First-principles data

| crystal | symmetry | system | theory | remark | electron work function [eV] |
|---|---|---|---|---|---|
| Y₂ZrN₃ (10-10) | P-3m1 | thickness t = 8.7 Å | r²SCAN+SOC | - | 3.40 |
| Au₃Cu (1 0 0) | I4/mmm | thickness t = 9.9 Å | LDA | - | 5.06 |
| Y₃RuNi₂ (1 0 1) | P4/mmm | thickness t = 12.7 Å | LDA | - | 2.89 |
| Mn3Pt | Pm-3m | (311) surface, 6.5 Å film | GGA-PBEsol | doubtful | 4.32 |
| HgCd2 | I4/mmm | (001) surface, 4.3 Å film | LDA | doubtful | 4.47 |
| Ba₂AuSe (0 0 1) | Cmcm | thickness t = 11.8 Å | r²SCAN | - | 2.17 |
| Pt₂Ga₂Al (0001) | P-3m1 | thickness t = 10.3 Å | HSE | - | 4.31 |
| Ta₂WSi₂ (1 0 1) | P4/mbm | thickness t = 12.4 Å | GGA-PBEsol | - | 4.14 |